Computed values

InGaZnO4 (space group P2/m), vacancy–Sn complex (Vac_Ga–Sn_In), Ga and Zn ordered in rows, charge -2, on the In site with 6 O at 2.17 to 2.23 Å, atom: Sn with 6 O at 2.03 to 2.16 Å, part of the defect / PBEsol ΔSCF on r²SCAN geometries (remark: such values missed their lab check, which had only other elements) / Sn 3d core-level binding energy shift relative to substitutional Sn on the Ga site in charge state +1: -1.20 eV
amorphous HfO2 with 6.7 OH per nm², tetrakis(dimethylamido)hafnium adsorbed on a full inhibitor layer of hexamethyldisilazane (bound by SiMe3(NHSiMe3) + H* → SiC3H9* + SiC3H11N; 2.5 per nm²), less one molecule per cell,, 1.19 nm² cell / r²SCAN+rVV10 (remark: one patch of a glass that a learned potential made) / shortest H–Hf distance between the molecule and the surface (H in the molecule, Hf in the surface): 3.04 angstrom / height of the precursor Hf atom above the topmost heavy atom of the undisturbed layer: 0.4 angstrom / adsorbate net charge from Bader analysis: 0.01 e
polar o-Hf0.5Zr0.5O2 with 6.25% of the cations replaced by Ti, +1% biaxial strain relative to the polar phase's (111) plane, lowest-energy orientation for this phase, one Hf15Zr15Ti2O64 SQS cell / r²SCAN+rVV10 / Ti effective coordination number: 5.6 / mean bond distance of Ti to its bonded neighbours: 1.996 angstrom / Hf effective coordination number: 6.7 / mean bond distance of Hf to its bonded neighbours: 2.133 angstrom / Zr effective coordination number: 6.7 / mean bond distance of Zr to its bonded neighbours: 2.147 angstrom
amorphous indium-gallium oxide (1:2 In:Ga), O atom (bonded to 1 In and 2 Ga; 2.89 Å from the defect) at an O vacancy holding one H (charge -1; as H on metal; the missing O was bonded to 2 In and 2 Ga; nearest metals Ga at 1.9 Å, Ga at 2.4 Å, In at 2.5 Å, In at 2.6 Å and In at 2.7 Å) / DFT-r2SCAN (remark: such values missed their lab check; a learned potential made the glass; metals trap two of the electrons, and in HSE06 such forms are almost never as stable as charge +1) / oxygen-17 quadrupolar coupling C_Q: 5.70 MHz / quadrupolar asymmetry parameter ηQ: 0.21
gaseous InH2(NEtMe), name: (ethylmethylamido)dihydridoindium / ωB97X-D3(BJ) / net atomic charge of indium in the Hirshfeld scheme: 0.48 e / charge from Hirshfeld population analysis on each terminal H bound to the central In: -0.14 e / Hirshfeld group charge of the methylethylamido (NMeEt) ligand: -0.20 e
single Ge atom inserted into an organosilicate glass network (SiCOH) with a 2:3 ratio of methyl groups to Si atoms, charge state 0, ground-state site in each structural model, averaged over models / DFT-r2SCAN (remark: this method missed its lab check; the glass is a bond-switching model) / NN distance around Ge: 1.56 angstrom
single Ca impurity atom in glassy SiOₓ with x = 1.5, charge state +2, ground-state site in each structural model, averaged over models / DFT-r2SCAN (remark: the glass is a bond-switching model) / total spin moment M_tot: 0 μB
the reaction Ti(CH3NCH2)(N(CH3)2)* → Ti(N(CH3)2)* + CH3NCH2* on Si-terminated C54-TiSi2(111) / optB88-vdW//rev-vdW-DF2 (remark: the same calculation in rev-vdW-DF2 missed its lab check) / intrinsic activation energy of the surface step, from the adsorbed reactant: 0.68 eV
Pd(NH2OH)2(H2O)2²⁺ (aq), square planar, singlet, ligand bound by 2 amine N, protonated at O on N ×2; ligand, in any protonation state: hydroxylamine / B3LYP-D4/C-PCM with 12 explicit outer waters / ⟨r(Pd–N_amine)⟩: 2.021 angstrom / mean bond length ⟨Pd–Ow⟩: 2.095 angstrom / total number of HBs donated to the outer solvating waters: 8 / number of H-bonds accepted from outer-shell waters: 2
gas-phase reaction TiCpCl3 → TiCpCl2 + Cl / ωB97M-V//PBE0-D3(BJ) (remark: not checked against measurements) / reaction enthalpy ΔrH at T = 298 K: 330.2 kJ/mol
CF3CO adsorbate on Rh(211) / rev-vdW-DF2 (remark: this method missed its lab check) / E_form using H2O, CH4, HF and H2 gases as references: 3.46 eV
gas-phase dissociative ionization e⁻ + InMe(AsH3) → InMe + AsH3⁺ + 2 e⁻ / B2GP-PLYP-D3(BJ)//ωB97X-D3(BJ) (remark: not checked against measurements) / thermochemical threshold at 0 K: 9.82 eV
clean (0001) surface of ruthenium, (cyclopentadienyl)tris(dimethylamido)hafnium adsorbed on a full inhibitor layer of N,N-dimethylaniline (bound by PhNMe2 → C8H10N* + ½ H2; 1.9 per nm²), less one molecule per cell,, A = 1.57 nm² per cell / r²SCAN+rVV10 (remark: not checked against measurements) / adsorption energy for molecular (undissociated) adsorption, negative if favorable: -1.41 eV
polar o-phase (Pca21) Hf0.5Zr0.5O2(001) with RuAl(110) top and bottom contacts shorted together, 4 cation planes thick, ordered alloy, CsCl-type RuAl strained to fit the film, abrupt single-domain model, polarization counted from cubic fluorite, at the interface that the polarization points away from / r²SCAN+rVV10 (remark: not checked against measurements) / interfacial separation (outermost film cations to first electrode plane): 2.72 angstrom / corrugation of the electrode plane nearest the film: 0.31 angstrom / Bader charge summed over the near half of the electrode, per interface area: 3.93 e/nm² / mean Bader charge q_Bader of the film's outermost O: -1.39 e / max. height of film O above the film's terminating cation layer: 1.60 angstrom
the reaction CH2N* → CH2* + N* on Si-terminated PtSi(011) (axes b < a < c) / harmonic transition-state theory on rev-vdW-DF2 (remark: this method missed its lab check on barriers; the surface itself rearranges; a lower minimum than the products' lies just after the saddle; a much lower path may exist) / log₁₀(k_−1/s⁻¹), reverse step, per site with θ = 1 for each reacting adsorbate, T = 300 °C: 3.4
Ni(CO)3* → Ni(CO)2* + CO* on Ni-terminated δ-Ni2Si(100) (b < a < c) / r²SCAN+rVV10//rev-vdW-DF2 (remark: the same calculation in rev-vdW-DF2 missed its lab check) / intrinsic activation energy of the surface step, from the adsorbed reactant: 0.46 eV
zinc blende GeSi, Sb dopant on a Ge site (Sb_Ge) / r²SCAN with HSE06 band edges + a hydrogenic model with r²SCAN's band mass (remark: this method missed its lab check) / charge-state transition level (0/+1) referenced to the VBM: 1.07 eV / charge-state transition level (0/+1) under the CBM: 0.02 eV
isolated neutral Ar–Pt atom pair, ΔE = E_pair − ΣE_atom, lowest electronic state identified / scalar-relativistic MP2 (remark: not checked against measurements) / pair potential V(r) at r = 0.4 Å: 3774.2 eV / pair potential V(r) at r = 0.45 Å: 2665.2 eV / pair potential V(r) at r = 0.5 Å: 1927.0 eV / pair potential V(r) at r = 0.6 Å: 1077.4 eV / pair potential V(r) at r = 0.7 Å: 636.7 eV / pair potential V(r) at r = 0.8 Å: 379.3 eV
gas-phase dissociative electron attachment e⁻ + SnH3(OSiMe3) → SnH2(OSiMe3)⁻ + H / PBE0-D3(BJ)//ωB97X-D3(BJ) (remark: not checked against measurements) / thermochemical threshold at 0 K: 0.76 eV
clean (110) surface of molybdenum, H2 adsorbed on a full inhibitor layer of benzaldehyde (bound by benzaldehyde → C7H5O* + ½ H2; 2.0 per nm²), A = 1.54 nm² per cell / r²SCAN+rVV10 (remark: this method missed its lab check on layers' densities and losses) / adsorption energy for molecular (undissociated) adsorption, negative if favorable: -0.34 eV
gas-phase reaction Pt(CH3)2(cod) → Pt(CH3)2 + cod, cod: 1,5-cyclooctadiene / a collision-limit estimate on r²SCAN-D4//PBE0-D3(BJ) with Lindemann falloff (remark: not checked against measurements) / common logarithm of an upper bound to k in s⁻¹ at 300 °C, N2 bath gas at 100 Pa: -1.4
amorphous indium-zinc oxide (2:1 In:Zn), In atom (neighbours O at 2.09, 2.13 and 2.15 Å; H at 2.02 Å; nearest metal Zn at 2.96 Å; 1.73 Å from the defect) with the most spin in its sphere at an O vacancy holding one H (charge 0; as H on metal; the missing O was bonded to 3 In; nearest metals In at 1.7 Å, Zn at 2.4 Å, In at 2.5 Å, Zn at 2.5 Å and Zn at 3.2 Å) / DFT-r2SCAN (remark: a learned potential made the glass; the structure isn't a minimum in HSE06; it may ionize in a larger cell; this form is never the stable one in HSE06) / s-orbital spin population in the atom's PAW sphere: 0.106 electrons / l = 1 projected spin population in the atom's PAW augmentation sphere: 0.102 electrons / d contribution to the atomic spin moment inside the PAW sphere: 0.004 electrons
the gas-phase reaction MnCp(CO)2(PH3) → MnCp(CO)(PH3) + CO / a collision-limit estimate on CCSD(T)//PBE0-D3(BJ) (remark: not checked against measurements) / upper-bound log10 k(p→∞) at 200 °C, with k in s⁻¹: -4.7 / upper-bound log10 k(p→∞) at 300 °C, with k in s⁻¹: -0.6 / upper-bound log10 k(p→∞) at 400 °C, with k in s⁻¹: 2.3
EtSH adsorbed on Co(0001), with a full layer of H in fcc hollows, molecular adsorption, coverage 1.19 nm⁻² / r²SCAN+rVV10 / closest-contact distance between adsorbate H and surface Co atoms not bonded to each other: 2.87 angstrom